r2SCAN meta-GGA gives ZrIr2(001) in I4_1/amd (6.2 Å film) a surface energy per unit area of 2.58 J m⁻².

Stillinger-Weber (force field) gives Cd5HgS2Se4 in P1 a bulk modulus B of 56 GPa.

HISS gives the (100) surface of La4HfAs5 in I4 (14.1 Å film) a DOS near E_F (about ±0.2 eV) of 0.184 states/eV per atom.

DFT (PBEsol) gives Fe5O8(100) in C2/m (9.5 Å film) a work function of 4.37 eV.

DFT (PBEsol) gives the Zr_Nb defect in Nb4O5 in P4_2/nmc (1 in 16) a substitution energy of -1.15 eV.

HSE06 hybrid DFT gives Nb substituting for Sc (next to 8 Sc and 4 Zr) in MgSc4Zr in P4/mmm (1 in 16) a substitution energy of 0.20 eV.

PET-OMat-S (machine-learned potential) predicts that LaPd4In2 in I4/mmm has a bulk modulus B of 101 GPa.

BEEF-vdW predicts that YWN2(001) in Pnma (10.4 Å film) (remark: doubtful: it includes the strain energy of another functional's geometry) has a surface energy per unit area of 2.30 J m⁻².

rev-vdW-DF2 predicts that the neutral Se_i defect in ordered TaWS1.5Se2.5 in Pm (24-atom cell, from the pure elements) (remark: doubtful: it includes the strain energy of another functional's geometry) has a defect formation enthalpy ΔH_f of 2.33 eV.

PBE0 predicts that the In_Ti defect in Ti2SnO6 in P-31m (1 in 6) (remark: doubtful: the moment doesn't fit the electron count, so bands are partly filled on this k-mesh) has a calculated maximum bandgap in the neighbourhood of the Fermi energy of 3.512 eV, a calculated energy of the lowest unoccupied state relative to the highest occupied state of 0.000 eV, a net μ_spin per cell of 0.750 μ_B and a highest spin magnetic moment among all atomic sites of 0.082 μ_B.

MS2 gives Rb2NaRhCl6(10-10) in P-3m1 (12.0 Å film) a calculated energy gap of 2.67 eV.

DFT (PBEsol) predicts that the Na_Sr defect in BaSrSnO4 in Cmcm (1 in 6) has a substitution energy of 4.36 eV.

HSE12 gives Fe2Pd8Ag(100) in C2/m (13.2 Å film) (remark: doubtful: the cells may be in different spin or electronic states, so their differences needn't come from the stated change) a magnetization M of 0.83 Bohr magnetons per atom.

DFT (PBEsol) predicts that ordered Hf0.75Ti0.25As(11-20) in P3m1 (9.3 Å film) has a work function of 4.08 eV.

HSE06 hybrid DFT predicts that the Pb_Zr defect (site 2 of 2) in Zr3SiO in Cmcm (8.33% Pb) has a DOS near E_F (about ±0.4 eV) of 0.388 states/eV per atom.

r2SCAN meta-GGA predicts that ordered Mg0.5Cd0.5S0.5Se0.5(100) in Pmn2_1 (10.4 Å film) has a calculated energy gap of 2.65 eV.

vdW-DF2 gives Nb4GaGe(101) in P4/mcc (4.0 Å film) a work function of 4.51 eV.

DFT (PBEsol) predicts that SrAuAg2 in R3m has a DOS near E_F (about ±0.4 eV) of 0.341 states/eV per atom.

revTPSS gives a neutral Cs vacancy in Cs2N3Br in P4/mbm (24-atom cell) a net μ_spin per cell of 1 μ_B and a highest spin magnetic moment among all atomic sites of 0.099 μ_B.

HSE06 hybrid DFT gives ordered Cd0.4Hg0.2Zn0.4S(010) in Cm (7.9 Å film) a mean nearest-neighbor separation of 2.374 Å, a film thickness t from the outermost nuclear positions of 6.538 Å and a closest atom–atom distance of 2.272 Å.

HSE06 hybrid DFT gives the (100) surface of HgZn4S3Se2 in Imm2 (7.9 Å film) a calculated energy gap of 2.43 eV.

PET-OMAD-S (machine-learned potential) gives MgTi2C in R3m a lowest q = 0 optical phonon frequency ν_opt (minus sign if imaginary) of 118.2 1/cm.

r2SCAN meta-GGA predicts that HfTi2VO8 in Cm has a lattice parameter along the a axis of 12.34 Å, a lattice parameter b of 3.822 Å and a c-axis lattice parameter of 6.598 Å.

HSE06 hybrid DFT predicts that Fr2Tl3I5 in C2/m has a calculated energy gap of 3.58 eV.